First-principles data

## ZnMoO3 in R-3
LDA results
calculated VBM–CBM gap: 0.00 eV

## RaMoF6 in R-3m, +2% biaxial strain parallel to (11-20)
HSE results
calculated VBM–CBM gap: 2.22 eV

## Sc3Ag3Te2Se4 in C2/m, [001]–[010] shear strain: +2.25%
GGA-PBEsol results
calculated VBM–CBM gap: 0.17 eV

## K4Cu2AsSb in Amm2, uniaxially strained by -1% along [100]
r²SCAN results
calculated VBM–CBM gap: 1.30 eV

## TaV8Mo in C2/m
HISS results
calculated VBM–CBM gap: 0.00 eV

## Rh7Ag in Fm-3m, -2.4% biaxial strain parallel to (001)
HSEsol results
calculated VBM–CBM gap: 0.00 eV

## Ni8Zn in I4/mmm
SCAN+rVV10 results
calculated VBM–CBM gap: 0.00 eV

## FeBi2O6 in Pnnm, pressurized to 5 GPa
HSE results
calculated VBM–CBM gap: 0.00 eV

## SrPbSn2O6 in I-42m, +3% biaxial strain in the (100) plane
r²SCAN results
calculated VBM–CBM gap: 1.86 eV

## K2HgSiTe4 in I-42m, uniaxially strained by +1.5% along [001]
MVS results
calculated VBM–CBM gap: 1.65 eV

## CaPb2Hf3O9 in Cmmm, pressurized to 1.5 GPa
DSH results
remark: doubtful: the k-points may have missed a band edge, or a crossing of bands
calculated VBM–CBM gap: 5.00 eV

## AgLiIn2Te4 in Aem2
revM06 results
calculated VBM–CBM gap: 2.25 eV

## HgAl4Sb4Te in R3m
HSE results
calculated VBM–CBM gap: 1.64 eV

## Cs2AlInC4O12 in P-1, on the lattice of Cs2AlGaC4O12
r²SCAN results
calculated VBM–CBM gap: 4.65 eV

## Y2Sc2BiSe3 in Cmmm
SCAN results
calculated VBM–CBM gap: 0.00 eV

## WRh2Al in P4/mmm, +1% biaxial strain in the (100) plane
r²SCAN results
calculated VBM–CBM gap: 0.00 eV

## Pb3Cl4Br2 in P-3m1
GLLB-SC results
calculated VBM–CBM gap: 5.20 eV

## Y2PdCu3Ga4 in P-4m2
optB88-vdW+SOC results
calculated VBM–CBM gap: 0.00 eV

## SrCaSn4 in P2/m, on the lattice of BaSrSn4
HSE results
calculated VBM–CBM gap: 0.00 eV

## Hf6CoSe2 in P-62m, uniaxially strained by +2.4% along [1-100], zero transverse strain
GGA-PBEsol results
calculated VBM–CBM gap: 0.00 eV

## VReSe4 in Cm, pressurized to 2 GPa
r²SCAN-L results
calculated VBM–CBM gap: 0.00 eV

## Pt7Ni in Fm-3m
PBEsol+DMFT results
calculated VBM–CBM gap: 0.00 eV

## ZrSeTe in I212121, uniaxially strained by +0.5% along [010]
M06-2X results
calculated VBM–CBM gap: 3.79 eV

## Ta2O5 in C2/m, uniaxially strained by +2.4% along [100]
HSE results
calculated VBM–CBM gap: 4.62 eV
lab value: unstrained Ta2O5 (phase not stated): band gap = 3.9 eV